DFT results

## hydroxylated α-cristobalite SiO2(101) (single silanols, 4.9 OH/nm²), band of the symmetric Si-O stretch of O bonded to C and Si (mixed with the skeletal bend at Si bonded to C and three O; one mode per cell) at the reacting site after the step O-H* + SiPh(OMe)3 → O-SiPh(OMe)2* + MeOH, slab model with a cell area of 1.6 nm²
DFT-PBEsol results
remark: not checked against measurements; another conformer than in r2SCAN+rVV10; the product may have lower forms; rough, from few k-points
per-cell infrared absorption intensity summed over x and y in the surface plane: 170 km/mol

## hydroxylated monoclinic HfO2(-111), with 2.3 terminal OH and 2.3 bridging OH per nm², band of the symmetric In-C stretch of CH3 bonded to In (one mode per cell) at the reacting site after the step O-H* + InMe3 → O-InMe2* + CH4, 1.3 nm² cell
DFT-PBEsol results
remark: not checked against measurements; another conformer than in r2SCAN+rVV10; noisy force constants; the product may have lower forms; rough, from few k-points
per-cell infrared absorption intensity summed over x and y in the surface plane: 66 km/mol

## amorphous InGaZnO4 with 6.9 OH per nm², band of the Si-H stretch of SiH3 bonded to O (the 2nd highest in wavenumber of 3 such; one mode per cell) at the reacting site before the step O-H* + O-SiH3* → (O)2SiH2* + H2 (earlier: SiH3(NiPr2) binds at O-H and loses NiPr2 as HNiPr2), 1.2 nm² cell
r2SCAN+rVV10 results
remark: not checked against measurements; one small patch, and a learned potential made the glass
IR intensity per cell with the field normal to the surface: 32 km/mol

## β-Si3N4(0001) covered with NH2 (6.0 nm⁻²) and NH (6.0 nm⁻²), band of the wag of H bonded to two B (mixed with the twist of BH2 bonded to B and N; wag of BH2 bonded to B and N; one mode per cell) at the reacting site after the step N-H* + B2H6 → N-B2H5* + H2, slab model with a cell area of 1.5 nm²
rev-vdW-DF2 results
remark: not checked against measurements; the product may have lower forms
IR intensity per cell with the field normal to the surface: 12 km/mol